Calculated properties

| Crystal | System | Method | Remark | q_Mo from Bader analysis before modification, averaged over surface Mo that will bond to 3 added H [e] | avg. Bader partial charge, surface Mo carrying 3 added H, after modification [e] | Initial mean bond distance to back-bonded Mo neighbours, intact bonds, for surface Mo that takes up 3 added H [Å] | Mean d(Mo–Mo) of intact back bonds, post-modification, surface Mo with 3 added H [Å] |
|---|---|---|---|---|---|---|---|
| H/Mo(100) with 15.2 H atoms nm⁻² adsorbed on the originally clean surface | 0.79 nm² supercell | r2SCAN+rVV10 | r2SCAN+rVV10's magnetism here may be an artefact | -0.10 | 0.54 | 2.713 | 2.851 |